* Ti9V15O56 (R3): r2SCAN+U (remark: the magnetic order is undecided) largest atomic moment 0.19 μB, magnetisation 0.01 T, lead of parallel spins over the best other order 0.0 meV per magnetic atom
* Ba2La8Al2O3Te2 (I4/mmm): r2SCAN+rVV10 (remark: the magnetic order is undecided) largest atomic moment 0.03 μB, magnetisation 0.02 T, size of the spin polarisation at Fermi level 1 %
* Cu2Ni3O2(TeO3)2 (R-3m): r2SCAN+U largest atomic moment 1.68 μB, magnetisation 0.00 T, lead of parallel spins over the best other order -5 meV per magnetic atom
* Mn6Ga2Al5Sn (P4/nmm): r²SCAN largest atomic moment 3.34 μB, magnetisation 0.00 T, size of the spin polarisation at Fermi level 0.00 %, lead of parallel spins over the best other order -41 meV per magnetic atom
* Ba2YFeO5 (P21/c): r2SCAN+U largest atomic moment 3.72 μB, magnetisation 0.00 T, lead of parallel spins over the best other order -3 meV per magnetic atom
* YFe2O5 (Pbam): r2SCANh largest atomic moment 3.79 μB, magnetisation 0.00 T, lead of parallel spins over the best other order -43 meV per magnetic atom
* La2Si (Pnma): r²SCAN largest atomic moment 0.38 μB, magnetisation 0.23 T, size of the spin polarisation at Fermi level 31 %, lead of parallel spins over the best other order 21 meV per magnetic atom
* Tl4In2Cr3Hf3Se16 (P2): r²SCAN largest atomic moment 2.93 μB, magnetisation 0.00 T, size of the spin polarisation at Fermi level 0.00 %, lead of parallel spins over the best other order -5 meV per magnetic atom